First-principles data

| crystal | system | functional | remark | axial ⁹¹Zr hyperfine coupling b (A∥ = a + 2b) [MHz] |
|---|---|---|---|---|
| baddeleyite (ZrO2) | F_O-F_i pair, charge +1, spin 1/2, on the O site with 3 Zr at a mean 2.09 Å, about C1 symmetry, nucleus: Zr with 6 O at 2.05 to 2.29 Å and 2 F at 2.25 to 2.30 Å, 2.29 Å from the atom with the most spin | r²SCAN on HSE06 geometries | the isotropic part lacks core polarization; in a test radical the isotropic part was over 25% off the all-electron value | 0.37 |